Calculated properties

first intermediate in the aqueous cleavage of the Si-O bond of Si(OH)2-O in the ring Si(OH)2O(SiH2O) (a cluster model of strained SiO2) by H3PO4, 3 further explicit waters, etchant at 1 mol/L, associative path; at this point: adduct; ωB97M-V/SMD//B3LYP-D4; Wiberg bond index (WBI) for the Si-O bond to the departing group 0.51; IAO atomic charge at the Si centre 1.87 e; IAO charge q(O) of the leaving atom -1.08 e
the first intermediate in the aqueous cleavage of the Si-Cl bond of SiCl3-Cl by water, 3 further explicit waters, in pure water, associative path; at this point: adduct; B3LYP-D4/C-PCM; Si–Cl_LG distance (LG: leaving group) 2.108 Å; internuclear separation R(Si–O) of the new bond 1.816 Å; angle between the newly bound group and the leaving group at the reaction center 87 deg
one F atom replacing one O atom in amorphous In-Ga oxide (In:Ga atomic ratio 1:5), 4-fold O site, pre-defect Ga–O distances 1.89/1.93/2.06/2.28 Å; HSE06 (relaxed in HSE06) (remark: a learned potential made the glass; not checked against measurements; one site in one model; includes a lasting rearrangement of the glass); (+1/-1) defect level below the bottom of the conduction band -0.77 eV
the gas-phase reaction TaCl4(NiPr2) → TaCl4(NHiPr) + propene; ωB97M(2)//PBE0-D3(BJ) (remark: not checked against measurements); single-step enthalpy barrier at 298 K 192.0 kJ/mol